Simulation summary

When the aqueous half-reaction [NiCl3(H2O)3] + e⁻ ⇌ [NiCl3(H2O)3]⁻ is calculated with ωB97M-V/SMD//B3LYP-D4 with no outer waters and a literature proton hydration energy (remark: this method missed its lab check; the method's mean absolute error on like measurements is 0.49 V; spin-contaminated), the standard reduction potential vs. SHE is 2.29 V. We ran ωB97M-V/SMD//B3LYP-D4 with 12 explicit outer waters on the aqueous half-reaction [Cu(C4H13N3)(H2O)2]²⁺ + e⁻ ⇌ [Cu(C4H13N3)(H2O)]⁺ + H2O (ligand, in any protonation state: diethylenetriamine) (remark: the method's mean absolute error on like measurements is 0.19 V) and found that its standard reduction potential vs. SHE is -0.41 V. When the aqueous half-reaction [Co(NH3)6]³⁺ + e⁻ ⇌ [Co(NH3)6]²⁺ is calculated with ωB97M-V/C-PCM//B3LYP-D4 with no outer waters and a literature proton hydration energy (remark: the same calculation in ωB97M-V/SMD missed its lab check), the standard reduction potential vs. SHE is 0.85 V. When the aqueous half-reaction [MoO(H2O)5]²⁺ + H⁺ + e⁻ ⇌ [Mo(OH)(H2O)5]²⁺ is calculated with ωB97M-V/SMD//B3LYP-D4 with no outer waters (remark: this method missed its lab check; the method's mean absolute error on like measurements is 0.49 V), the standard reduction potential vs. SHE is -0.01 V. We ran r2SCAN-D4/SMD//B3LYP-D4 with 12 explicit outer waters on the aqueous half-reaction [RuO2(H2O)4]²⁺ + 2 e⁻ ⇌ [Ru(OH)4(H2O)2] (remark: the method's mean absolute error on like measurements is 0.30 V) and found that its standard reduction potential vs. SHE is 1.10 V. When the aqueous half-reaction [MoF2(OH)2(H2O)2] + H⁺ + e⁻ ⇌ [MoF2(OH)(H2O)3] is calculated with r2SCAN-D4/SMD//B3LYP-D4 with no outer waters (remark: the same calculation in ωB97M-V/SMD missed its lab check; the method's mean absolute error on like measurements is 0.26 V), the standard reduction potential vs. SHE is -0.57 V. We ran PBE0-D3(BJ)/SMD//B3LYP-D4 with no outer waters and a literature proton hydration energy on the aqueous half-reaction [Fe(C2H9N2)(OH)(H2O)4]³⁺ + e⁻ ⇌ [Fe(C2H8N2)(H2O)4]²⁺ + H2O (ligand, in any protonation state: ethylenediamine) (remark: the same calculation in ωB97M-V/SMD missed its lab check; the method's mean absolute error on like measurements is 0.38 V) and found that its standard reduction potential vs. SHE is 1.11 V. When the one-electron reduction of [Co(C3H2O4)(H2O)4]⁺ to [Co(C3H2O4)(H2O)4] in aqueous solution (ligand, in any protonation state: malonate) is calculated with ωB97M-V/C-PCM//B3LYP-D4 with no outer waters and a literature proton hydration energy (remark: the same calculation in ωB97M-V/SMD missed its lab check), the standard reduction potential vs. SHE is 1.98 V. When the aqueous half-reaction [Cu(C3H4N2)(H2O)5]²⁺ + e⁻ ⇌ [Cu(C3H4N2)(H2O)3]⁺ + 2 H2O (ligand, in any protonation state: pyrazole) is calculated with PBE0-D3(BJ)/SMD//B3LYP-D4 with no outer waters and a literature proton hydration energy (remark: the same calculation in ωB97M-V/SMD missed its lab check; the method's mean absolute error on like measurements is 0.38 V), the standard reduction potential vs. SHE is 0.60 V. When the aqueous half-reaction [MoOF4(H2O)]⁻ + H⁺ + e⁻ ⇌ [MoF4(OH)(H2O)]⁻ is calculated with r2SCAN-D4/SMD//B3LYP-D4 with no outer waters (remark: the same calculation in ωB97M-V/SMD missed its lab check; the method's mean absolute error on like measurements is 0.26 V), the standard reduction potential vs. SHE is -0.70 V. We ran r2SCAN-D4/SMD//B3LYP-D4 with no outer waters on the aqueous half-reaction [MoOF5]²⁻ + H⁺ + e⁻ ⇌ [MoF5(OH)]²⁻ (remark: the same calculation in ωB97M-V/SMD missed its lab check; the method's mean absolute error on like measurements is 0.26 V) and found that its standard reduction potential vs. SHE is -0.61 V. When the aqueous half-reaction [RuF2(OH)3(H2O)]⁻ + H⁺ + e⁻ ⇌ [RuF2(OH)2(H2O)2]⁻ is calculated with PBE0-D3(BJ)/SMD//B3LYP-D4 with no outer waters (remark: the same calculation in ωB97M-V/SMD missed its lab check; the method's mean absolute error on like measurements is 0.38 V), the standard reduction potential vs. SHE is 0.13 V. We ran ωB97M-V/SMD//B3LYP-D4 with no outer waters and a literature proton hydration energy on the aqueous half-reaction [Mn(HO2)(H2O)5]²⁺ + e⁻ ⇌ [Mn(HO2)(H2O)5]⁺ (ligand, in any protonation state: peroxide) (remark: this method missed its lab check; the method's mean absolute error on like measurements is 0.49 V; spin-contaminated) and found that its standard reduction potential vs. SHE is 1.22 V. We ran r2SCAN-D4/SMD//B3LYP-D4 with 12 explicit outer waters on the aqueous half-reaction [Pd(OH)4(H2O)2] + 2 e⁻ ⇌ [Pd(OH)4]²⁻ + 2 H2O (remark: the method's mean absolute error on like measurements is 0.30 V) and found that its standard reduction potential vs. SHE is 0.61 V. When the aqueous half-reaction [MoOF5(OH)]²⁻ + H⁺ + e⁻ ⇌ [MoOF5]²⁻ + H2O is calculated with ωB97M-V/C-PCM//B3LYP-D4 with no outer waters (remark: the same calculation in ωB97M-V/SMD missed its lab check), the standard reduction potential vs. SHE is 1.59 V. We ran PBE0-D3(BJ)/SMD//B3LYP-D4 with no outer waters on the aqueous half-reaction [CrO2Cl2(H2O)2] + 3 H⁺ + 3 e⁻ ⇌ [CrCl2(OH)(H2O)3] (remark: the same calculation in ωB97M-V/SMD missed its lab check; the method's mean absolute error on like measurements is 0.38 V) and found that its standard reduction potential vs. SHE is 1.66 V. When the aqueous half-reaction [VF(H2O)5]²⁺ + e⁻ ⇌ [VF(H2O)5]⁺ is calculated with r2SCAN-D4/SMD//B3LYP-D4 with 12 explicit outer waters (remark: the method's mean absolute error on like measurements is 0.30 V), the standard reduction potential vs. SHE is -0.48 V. When the aqueous half-reaction [MoO(OH)(H2O)4]²⁺ + H⁺ + e⁻ ⇌ [MoO(H2O)5]²⁺ is calculated with ωB97M-V/C-PCM//B3LYP-D4 with no outer waters (remark: the same calculation in ωB97M-V/SMD missed its lab check), the standard reduction potential vs. SHE is 0.61 V. When the aqueous half-reaction [MoO2(OH)(H2O)3]⁺ + e⁻ ⇌ [MoO(OH)3(H2O)] + H2O is calculated with ωB97M-V/SMD//B3LYP-D4 with no outer waters and a literature proton hydration energy (remark: this method missed its lab check; the method's mean absolute error on like measurements is 0.49 V), the standard reduction potential vs. SHE is 0.59 V. We ran r2SCAN-D4/SMD//B3LYP-D4 with 12 explicit outer waters on the aqueous half-reaction [WO(OH)3(H2O)2] + H⁺ + e⁻ ⇌ [W(OH)4(H2O)2] (remark: the method's mean absolute error on like measurements is 0.30 V) and found that its standard reduction potential vs. SHE is -1.10 V. When the aqueous half-reaction [Cu(C7H5O2)(H2O)5]⁺ + e⁻ ⇌ [Cu(C7H5O2)(H2O)] + 4 H2O (ligand, in any protonation state: benzoate) is calculated with r2SCAN-D4/SMD//B3LYP-D4 with 12 explicit outer waters (remark: the method's mean absolute error on like measurements is 0.30 V), the standard reduction potential vs. SHE is -0.19 V. When the aqueous half-reaction [Ru(CH3N5)(OH)(H2O)4]²⁺ + e⁻ ⇌ [Ru(CH2N5)(H2O)5]⁺ (ligand, in any protonation state: 5-aminotetrazolate) is calculated with ωB97M-V/C-PCM//B3LYP-D4 with no outer waters and a literature proton hydration energy (remark: the same calculation in ωB97M-V/SMD missed its lab check), the standard reduction potential vs. SHE is 0.79 V. When the aqueous half-reaction [Cu(C2H7NO)2(H2O)2]²⁺ + e⁻ ⇌ [Cu(C2H7NO)2]⁺ + 2 H2O (ligand, in any protonation state: ethanolamine) is calculated with ωB97M-V/C-PCM//B3LYP-D4 with no outer waters and a literature proton hydration energy (remark: the same calculation in ωB97M-V/SMD missed its lab check), the standard reduction potential vs. SHE is 0.57 V. When the aqueous half-reaction [CrCl2(H2O)4]⁺ + e⁻ ⇌ [CrCl2(H2O)3] + H2O is calculated with PBE0-D3(BJ)/SMD//B3LYP-D4 with no outer waters and a literature proton hydration energy (remark: the same calculation in ωB97M-V/SMD missed its lab check; the method's mean absolute error on like measurements is 0.38 V), the standard reduction potential vs. SHE is 0.00 V. When the aqueous half-reaction [Sn(H2PO4)(OH)3(H2O)2] + 2 e⁻ ⇌ [Sn(HPO4)(OH)2]²⁻ + 3 H2O (ligand, in any protonation state: phosphate) is calculated with ωB97M-V/SMD//B3LYP-D4 with no outer waters and a literature proton hydration energy (remark: this method missed its lab check; the method's mean absolute error on like measurements is 0.49 V), the standard reduction potential vs. SHE is 0.04 V. When the aqueous half-reaction [RuOF4(OH)]⁻ + 2 H⁺ + 2 e⁻ ⇌ [RuF4(OH)(H2O)]⁻ is calculated with LC-ωPBE-D3(BJ)/SMD//B3LYP-D4 with no outer waters (remark: the same calculation in ωB97M-V/SMD missed its lab check; the method's mean absolute error on like measurements is 0.44 V), the standard reduction potential vs. SHE is 1.81 V. We ran ωB97M-V/SMD//B3LYP-D4 with no outer waters and a literature proton hydration energy on the aqueous half-reaction [CoF3(H2O)3] + e⁻ ⇌ [CoF3(H2O)2]⁻ + H2O (remark: this method missed its lab check; the method's mean absolute error on like measurements is 0.49 V) and found that its standard reduction potential vs. SHE is 1.51 V. When the aqueous half-reaction [SnCl(H2O)5]³⁺ + 2 e⁻ ⇌ [SnCl(H2O)3]⁺ + 2 H2O is calculated with ωB97M-V/C-PCM//B3LYP-D4 with no outer waters and a literature proton hydration energy (remark: the same calculation in ωB97M-V/SMD missed its lab check), the standard reduction potential vs. SHE is 1.69 V. When the aqueous half-reaction [Ge(OH)4] + 2 H⁺ + 2 e⁻ ⇌ [Ge(OH)2(H2O)] + H2O is calculated with ωB97M-V/SMD//B3LYP-D4 with 12 explicit outer waters plus a DLPNO-CCSD(T) correction found without them (remark: the method's mean absolute error on like measurements is 0.09 V), the standard reduction potential vs. SHE is -0.29 V. We ran r2SCAN-D4/SMD//B3LYP-D4 with no outer waters and a literature proton hydration energy on the aqueous half-reaction [Cu(C3H2O4)(H2O)3] + e⁻ ⇌ [Cu(C3H2O4)(H2O)2]⁻ + H2O (ligand, in any protonation state: malonate) (remark: the same calculation in ωB97M-V/SMD missed its lab check; the method's mean absolute error on like measurements is 0.26 V) and found that its standard reduction potential vs. SHE is -0.37 V. When the aqueous half-reaction [Ti(OH)(H2O)5]³⁺ + H⁺ + e⁻ ⇌ [Ti(H2O)6]³⁺ is calculated with PBE0-D3(BJ)/SMD//B3LYP-D4 with 12 explicit outer waters (remark: the method's mean absolute error on like measurements is 0.19 V), the standard reduction potential vs. SHE is 0.35 V. We ran ωB97M-V/C-PCM//B3LYP-D4 with no outer waters on the aqueous half-reaction [Pt(OH)6]²⁻ + 2 H⁺ + 2 e⁻ ⇌ [Pt(OH)4]²⁻ + 2 H2O (remark: the same calculation in ωB97M-V/SMD missed its lab check) and found that its standard reduction potential vs. SHE is 0.80 V.